DFT results

Q: What does PBEsol give for the (110) facet of thortveitite-type indium germanate (C2/m) (slab thickness = 5.2 Å)?
A: The surface energy is 0.98 J/m2.

Q: What does PBEsol give for the (001) facet of body-centered tetragonal indium (slab thickness = 20.2 Å)?
A: The surface energy is 0.49 J/m2.
When In (I4/mmm) is measured, the mean surface energy is 0.674 J/m² (high temperature, near melting point).

Q: What does r²SCAN give for the (001) surface of AuSb2 (Pa-3) (13.3 Å film) (remark: doubtful: it includes the strain energy of another functional's geometry)?
A: The surface energy is 0.39 J/m2.

Q: What does PBE give for the (0001) facet of Pb$_{3}$Sn (P6$_{3}$/mmc) (slab thickness = 5.6 Å) (remark: doubtful: it includes the strain energy of another functional's geometry)?
A: The surface energy is 0.19 J/m2.

Q: What does PET-OMat-S (machine-learned potential) give for the (100) facet of Pd$_{3}$Fe (Pmmn) (slab thickness = 6.7 Å)?
A: The surface energy is 1.40 J/m2.

Task: estimate the PBEsol result for the (010) facet of CdBiO$_{2}$Br (P2$_{1}$/m) (slab thickness = 8.4 Å).
Answer: surface energy 0.45 J/m2

Task: estimate the PBE result for the (100) facet of LaCuSbO (P4/nmm) (slab thickness = 6.1 Å).
Answer: surface energy 0.61 J/m2

Task: estimate the PW91 result for the (11-20) surface of Zn5S4Se (R3m) (3.9 Å film) (remark: doubtful: it includes the strain energy of another functional's geometry).
Answer: surface energy 0.38 J/m2

Q: What does PBEsol give for the (100) facet of HfTiCSi (Pmn2$_{1}$) (slab thickness = 4.6 Å)?
A: The surface energy is 2.35 J/m2.

Task: estimate the MACE-MPA-0 (machine-learned potential) result for the (10-11) facet of TiO$_{2}$ (titanium dioxide) (P3$_{1}$21) (slab thickness = 7.8 Å).
Answer: surface energy 0.31 J/m2
In experiments on TiO2 (rutile, P42/mnm), the mean surface energy is 2.2 J/m² (anhydrous surface).

Task: estimate the PBE result for the (11-20) facet of InAlPAs (R3m) (slab thickness = 12.4 Å).
Answer: surface energy 0.52 J/m2

Task: estimate the PBEsol result for the (100) facet of WMoNi$_{4}$ (C2/m) (slab thickness = 3.8 Å).
Answer: surface energy 3.00 J/m2

Task: estimate the LDA result for the (10-10) facet of TiSiC$_{2}$ (P6$_{3}$mc) (slab thickness = 13.8 Å) (remark: doubtful: it includes the strain energy of another functional's geometry).
Answer: surface energy 2.06 J/m2

Task: estimate the SevenNet-0 (machine-learned potential) result for the (001) facet of anatase hafnia (slab thickness = 13.2 Å).
Answer: surface energy 1.26 J/m2

Task: estimate the r²SCAN result for the (001) facet of NaHS (sodium hydrogen sulfide) (P2$_{1}$/m) (slab thickness = 11.6 Å).
Answer: surface energy 0.22 J/m2

Task: estimate the PBEsol result for the (010) surface of TaNbAsP (Imm2) (5.1 Å film).
Answer: surface energy 2.84 J/m2

Task: estimate the PBE result for the (001) facet of B20 nickel monosilicide (slab thickness = 4.5 Å) (remark: doubtful: it includes the strain energy of another functional's geometry).
Answer: surface energy 0.90 J/m2

Task: estimate the r²SCAN result for the (010) facet of Hf$_{4}$CN$_{3}$ (C2/m) (slab thickness = 6.4 Å).
Answer: surface energy 3.28 J/m2

Task: estimate the PET-OMat-S (machine-learned potential) result for the (010) facet of zuktamrurite (iron diphosphide) (slab thickness = 11.2 Å).
Answer: surface energy 1.68 J/m2

Q: What does r²SCAN give for the (11-20) facet of alpha-zirconium (slab thickness = 4.8 Å) (remark: doubtful: it includes the strain energy of another functional's geometry)?
A: The surface energy is 1.76 J/m2.
In the lab, Zr (α (hcp), P63/mmc) shows a mean surface energy of 1.9 J/m².

Task: estimate the PBE result for the (001) facet of Ti$_{2}$NbN$_{3}$ (Immm) (slab thickness = 13.6 Å) (remark: doubtful: it includes the strain energy of another functional's geometry).
Answer: surface energy 2.50 J/m2

Task: estimate the PBEsol result for the (010) facet of Mg$_{2}$CdO$_{3}$ (Immm) (slab thickness = 8.9 Å).
Answer: surface energy 0.75 J/m2

Q: What does r2SCAN+rVV10 give for the (11-20) facet of BaSn$_{5}$ (P6/mmm) (slab thickness = 10.7 Å) (remark: doubtful: it includes the strain energy of another functional's geometry)?
A: The surface energy is 0.52 J/m2.

Q: What does TPSS give for the (001) facet of rock-salt silver chloride (slab thickness = 10.9 Å) (remark: doubtful: it includes the strain energy of another functional's geometry)?
A: The surface energy is 0.10 J/m2.

Task: estimate the r²SCAN result for the (001) facet of NaCl-type lanthanum arsenide (slab thickness = 6.1 Å).
Answer: surface energy 0.62 J/m2

Task: estimate the r²SCAN result for the (100) facet of Hf$_{2}$Al$_{3}$ (Fdd2) (slab thickness = 9.5 Å).
Answer: surface energy 1.94 J/m2

Task: estimate the PBEsol result for the (101) facet of Zr$_{2}$Ir (I4/mcm) (slab thickness = 8.5 Å).
Answer: surface energy 1.97 J/m2

Task: estimate the PBE result for the (11-20) facet of Na$_{3}$Li$_{3}$Sb$_{2}$ (P3m1) (slab thickness = 5.1 Å).
Answer: surface energy 0.25 J/m2

Task: estimate the rigid-ion Morse (force field) result for the (001) facet of perovskite strontium stannate (Pnma) (slab thickness = 5.8 Å).
Answer: surface energy 1.56 J/m2

Q: What does PBE give for the (100) facet of BaCdPF (P4/nmm) (slab thickness = 10.9 Å)?
A: The surface energy is 0.60 J/m2.

Q: What does LDA give for the (11-20) facet of Al$_{2}$PAs (R3m) (slab thickness = 15.8 Å) (remark: doubtful: it includes the strain energy of another functional's geometry)?
A: The surface energy is 0.97 J/m2.

Q: What does RPBE give for the (11-20) facet of AuSbTe$_{2}$ (R3m) (slab thickness = 8.3 Å) (remark: doubtful: it includes the strain energy of another functional's geometry)?
A: The surface energy is 0.09 J/m2.